Mn2TiGe [Fm-3m] | r2SCAN meta-GGA | ρ_calc 6.83 g/cc | formation energy ΔEcp relative to the most competing phases 160 meV per atom | cohesion energy 4.03 eV atom⁻¹ | total DOS at the Fermi energy 0.56 per eV per atom
Be2Ti2C3 [P-3m1, no. 164] | r2SCAN meta-GGA | ρ_calc 4.09 g/cc | formation energy ΔEcp relative to the most competing phases 3 meV per atom | cohesion energy 6.36 eV atom⁻¹ | total DOS at the Fermi energy 0.08 per eV per atom
RuSr3O5 [P4/mbm, no. 127] | r2SCAN meta-GGA | ρ_calc 5.60 g/cc | formation energy ΔEcp relative to the most competing phases 13 meV per atom | cohesion energy 5.36 eV atom⁻¹ | total DOS at the Fermi energy 0.13 per eV per atom
TiMgScB6 [P6mm, no. 183] | r2SCAN meta-GGA | ρ_calc 3.58 g/cc | formation energy ΔEcp relative to the most competing phases 14 meV per atom | cohesion energy 6.01 eV atom⁻¹ | total DOS at the Fermi energy 0.19 per eV per atom
YCa4O5 [I4/m, no. 87] | r2SCAN meta-GGA | ρ_calc 3.99 g/cc | cohesion energy 5.83 eV atom⁻¹ | total DOS at the Fermi energy 0.186 per eV per atom
Ag2PbBi [P-6m2] | r2SCAN meta-GGA | ρ_calc 10.26 g/cc | cohesion energy 2.63 eV atom⁻¹ | total DOS at the Fermi energy 0.365 per eV per atom
CoZn [C2221] | r2SCAN meta-GGA | ρ_calc 8.43 g/cc | formation energy ΔEcp relative to the most competing phases 32 meV per atom | cohesion energy 3.12 eV atom⁻¹ | total DOS at the Fermi energy 0.49 per eV per atom
Mg2TaN3 [Cmc21] | r2SCAN meta-GGA | ρ_calc 5.70 g/cc | formation energy ΔEcp relative to the most competing phases 53 meV per atom | cohesion energy 5.56 eV atom⁻¹
CaNi4O8 [R-3m] | r2SCAN+U | ρ_calc 4.32 g/cc | formation energy ΔEcp relative to the most competing phases 24 meV per atom
Ta [P6/mmm, no. 191] | r2SCAN meta-GGA | ρ_calc 16.11 g/cc | cohesion energy 7.84 eV atom⁻¹ | total DOS at the Fermi energy 0.841 per eV per atom [observed: Ta (bcc, Im-3m): cohesive energy 8.1 eV per atom; Ta (cubic, Im-3m): density 16.6 g/cm³]
BiCaNaN2 [Pmmm, no. 47] | r2SCAN meta-GGA | ρ_calc 4.19 g/cc | formation energy ΔEcp relative to the most competing phases 98 meV per atom | cohesion energy 3.46 eV atom⁻¹ | total DOS at the Fermi energy 0.38 per eV per atom
CdAs2 [I4_122, no. 98] | r2SCAN+rVV10 | ρ_calc 5.83 g/cc | formation energy ΔEcp relative to the most competing phases -25 meV per atom | cohesion energy 2.62 eV atom⁻¹ [observed: density 5.8 g/cm³ (tetragonal)]
ordered GeTe0.5Se0.5 [R3m, no. 160] | rev-vdW-DF2 | ρ_calc 5.76 g/cc | formation energy ΔEcp relative to the most competing phases 12 meV per atom
AlInBeS4 [I-4, no. 82] | r2SCAN meta-GGA | ρ_calc 3.18 g/cc | formation energy ΔEcp relative to the most competing phases 16 meV per atom | cohesion energy 4.15 eV atom⁻¹
MgCu3 [Pm-3m] | r2SCAN meta-GGA | ρ_calc 6.92 g/cc | formation energy ΔEcp relative to the most competing phases 69 meV per atom | cohesion energy 3.37 eV atom⁻¹ | total DOS at the Fermi energy 0.30 per eV per atom
PtRh5Hf2B [I4mm, no. 107] | r2SCAN meta-GGA | ρ_calc 13.87 g/cc | cohesion energy 6.70 eV atom⁻¹ | total DOS at the Fermi energy 0.671 per eV per atom
Ba3TeO6 [P2_1/c, no. 14] | r2SCAN meta-GGA | ρ_calc 6.17 g/cc | cohesion energy 5.02 eV atom⁻¹
NaSrLaZn3O6 [P212121] | r2SCAN meta-GGA | ρ_calc 5.66 g/cc | formation energy ΔEcp relative to the most competing phases 26 meV per atom | cohesion energy 4.61 eV atom⁻¹
AlAgTlF7 [Imma, no. 74] | r2SCAN+rVV10 | ρ_calc 4.99 g/cc | formation energy ΔEcp relative to the most competing phases 108 meV per atom | cohesion energy 4.07 eV atom⁻¹
Te3Se3 [R3, no. 146] | r2SCAN+rVV10 | ρ_calc 5.64 g/cc | formation energy ΔEcp relative to the most competing phases 10 meV per atom | cohesion energy 2.61 eV atom⁻¹
GeSbSe [C2/m, no. 12] | rev-vdW-DF2 | ρ_calc 5.34 g/cc | formation energy ΔEcp relative to the most competing phases 110 meV per atom | total DOS at the Fermi energy 0.05 per eV per atom
KC8 [Fddd] | r2SCAN meta-GGA | ρ_calc 1.99 g/cc | formation energy ΔEcp relative to the most competing phases -19 meV per atom | cohesion energy 6.91 eV atom⁻¹ | total DOS at the Fermi energy 0.21 per eV per atom
NaHTe [P2_1/m, no. 11] | r2SCAN+rVV10 | ρ_calc 3.59 g/cc | formation energy ΔEcp relative to the most competing phases 89 meV per atom | cohesion energy 2.47 eV atom⁻¹
InWO4 [C2/m] | GGA-PBEsol | ρ_calc 8.41 g/cc | formation energy ΔEcp relative to the most competing phases 57 meV per atom
Rb6PdH2 [I4/mmm] | r2SCAN+rVV10 | ρ_calc 2.35 g/cc | cohesion energy 1.66 eV atom⁻¹ | total DOS at the Fermi energy 0.421 per eV per atom
Au2Ag3Rb [Cmmm, no. 65] | r2SCAN meta-GGA | ρ_calc 10.06 g/cc | cohesion energy 2.79 eV atom⁻¹ | total DOS at the Fermi energy 0.254 per eV per atom
Zr5KN6 [R-3m, no. 166] | r2SCAN meta-GGA | ρ_calc 6.12 g/cc | formation energy ΔEcp relative to the most competing phases 27 meV per atom | cohesion energy 6.56 eV atom⁻¹ | total DOS at the Fermi energy 0.28 per eV per atom
SnPb [Immm, no. 71] | r2SCAN+rVV10 | ρ_calc 9.22 g/cc | cohesion energy 3.19 eV atom⁻¹ | total DOS at the Fermi energy 0.474 per eV per atom
WMgHoLiN4 [P2_1/c, no. 14] | r2SCAN meta-GGA | ρ_calc 6.73 g/cc | formation energy ΔEcp relative to the most competing phases 42 meV per atom
MgNaN [Pnma, no. 62] | r2SCAN meta-GGA | ρ_calc 2.65 g/cc | formation energy ΔEcp relative to the most competing phases 158 meV per atom | cohesion energy 2.91 eV atom⁻¹
CaAuGa [Pnma] | r2SCAN meta-GGA | ρ_calc 8.01 g/cc | formation energy ΔEcp relative to the most competing phases 7 meV per atom | cohesion energy 3.55 eV atom⁻¹ | total DOS at the Fermi energy 0.41 per eV per atom
Bi2Mg6Al3SbTe6 [P31m] | r2SCAN+rVV10 | ρ_calc 4.35 g/cc | cohesion energy 3.17 eV atom⁻¹